When FrAl(NH2)4 [P4/n] is calculated with r2SCAN+rVV10, the conduction-band effective mass is 0.37 m_0.
We ran r2SCAN+rVV10 on Sr2GeS4 [P21/m] and found that its elastic stiffness constant C44 is 18.7 GPa, its elastic stiffness constant C55 is 30.1 GPa, its elastic stiffness constant C66 is 9.1 GPa, its elastic stiffness constant C15 is -15.2 GPa, its elastic stiffness constant C25 is 1.8 GPa and its elastic stiffness constant C35 is 5.8 GPa.
When tetragonal Cu3 In1 Pd4 [P4/mmm] is calculated with r2SCAN meta-GGA, the bulk resistivity times mean free path along the axis where the product is largest is 14.2 ×10⁻¹⁶ Ω m².
We ran r2SCAN meta-GGA on tetragonal Pd15 V1 Zn4 [P4/mmm] and found that its magnetic moment is 0.00 Bohr magnetons per atom.